formula	functional	formation energy ΔEcp relative to the most competing phases [meV per atom]	electronic DOS g(EF) [per eV per atom]
antiperovskite HgMn3N	DFT-r2SCAN	-28	0.52